We ran r2SCAN on HSE06 geometries on B on Si's site next to Y on Hf's site in HfSiO4 (I41/amd) (charge -1, spin 1/2, about Cs symmetry, nucleus: Hf with 8 O at 2.10 to 2.26 Å, 4.19 Å from the atom with the most spin) (remark: the isotropic part lacks core polarization) and found that its ¹⁷⁷Hf Fermi contact hyperfine interaction is 23.7 MHz and its ¹⁷⁷Hf anisotropic hyperfine parameter b (A∥ = a + 2b) is 4.63 MHz.

We ran r2SCAN on HSE06 geometries on fluorine substituting for oxygen adjacent to silicon substituting for hafnium in HfO2 (Pca21, no. 29) (charge 0, spin 1/2, on the O site with 3 Hf at a mean 2.10 Å, about C1 symmetry, nucleus: Hf with 7 O at 2.02 to 2.26 Å, 3.39 Å from the atom with the most spin) (remark: this charge is never the stable one; the electron may be partly the host's own; the isotropic part lacks core polarization) and found that its ¹⁷⁷Hf Fermi contact hyperfine interaction is 15.2 MHz and its ¹⁷⁷Hf anisotropic hyperfine parameter b (A∥ = a + 2b) is 0.92 MHz.

When silver substituting for hafnium in HfZrO4 (Pc, no. 7) (polar orthorhombic phase, Hf and Zr in alternate (001) planes, charge +1, spin 1, about C1 symmetry, nucleus: Hf with 7 O at 2.03 to 2.24 Å, 2.24 Å from the atom with the most spin) is calculated with PBEsol on HSE06 geometries (remark: hardly checked against measurements for such a metal; a lower, rearranged state exists; the isotropic part lacks core polarization), the ¹⁷⁷Hf Fermi contact hyperfine interaction is -5.19 MHz and the ¹⁷⁷Hf anisotropic hyperfine parameter b (A∥ = a + 2b) is -0.15 MHz.

We ran DD-PBE0 on HSE06 geometries on hafnium substituting for yttrium adjacent to an yttrium vacancy in bixbyite Y2O3 (charge -1, spin 1/2, on the Y site with 6 O at a mean 2.28 Å and the Y site with 6 O at a mean 2.28 Å, about C1 symmetry, nucleus: Hf with 6 O at 1.98 to 2.27 Å, part of the defect, 5.67 Å from the atom with the most spin) (remark: this charge is never the stable one; the isotropic part lacks core polarization) and found that its ¹⁷⁷Hf Fermi contact hyperfine interaction is -0.02 MHz and its ¹⁷⁷Hf anisotropic hyperfine parameter b (A∥ = a + 2b) is 0.02 MHz.

When hafnium substituting for magnesium in MgO (Fm-3m, no. 225) (charge +1, spin 1/2, about D4h symmetry, nucleus: Hf with 6 O at 2.08 to 2.17 Å, part of the defect and with the most spin) is calculated with DD-PBE0 on HSE06 geometries (remark: hardly checked against measurements for such a metal; the orbital term is left out, and may be large; the isotropic part lacks core polarization), the ¹⁷⁷Hf Fermi contact hyperfine interaction is -117 MHz and the ¹⁷⁷Hf anisotropic hyperfine parameter b (A∥ = a + 2b) is -18.3 MHz.

When F on O's site next to Hf on Al's site in α-Al2O3 (R-3c) (charge -1, spin 1/2, about C1 symmetry, nucleus: Hf with 5 O at 2.05 to 2.37 Å and 1 F at 2.11 Å, part of the defect and with the most spin) is calculated with r2SCAN on HSE06 geometries (remark: hardly checked against measurements for such a metal; the orbital term is left out, and may be large; the isotropic part lacks core polarization), the ¹⁷⁷Hf Fermi contact hyperfine interaction is 45.8 MHz and the ¹⁷⁷Hf anisotropic hyperfine parameter b (A∥ = a + 2b) is -15.7 MHz.

When F on O's site next to Hf on Ge's site in alpha-quartz GeO2 (P3121) (charge 0, spin 1/2, about C1 symmetry, nucleus: Hf with 3 O at 1.90 to 1.93 Å and 1 F at 1.97 Å, part of the defect, 3.17 Å from the atom with the most spin) is calculated with DD-PBE0 on HSE06 geometries (remark: this charge is never the stable one; the isotropic part lacks core polarization), the ¹⁷⁷Hf Fermi contact hyperfine interaction is 43.9 MHz and the ¹⁷⁷Hf anisotropic hyperfine parameter b (A∥ = a + 2b) is 5.02 MHz.

When Hf on Al's site next to Sc on Al's site in wurtzite AlN (P63mc) (charge -1, spin 1, about Cs symmetry, nucleus: Hf with 5 N at 2.05 to 2.79 Å, part of the defect and with the most spin) is calculated with PBEsol on HSE06 geometries (remark: hardly checked against measurements for such a metal; the orbital term is left out, and may be large; the isotropic part lacks core polarization), the ¹⁷⁷Hf Fermi contact hyperfine interaction is 50.1 MHz and the ¹⁷⁷Hf anisotropic hyperfine parameter b (A∥ = a + 2b) is 6.06 MHz.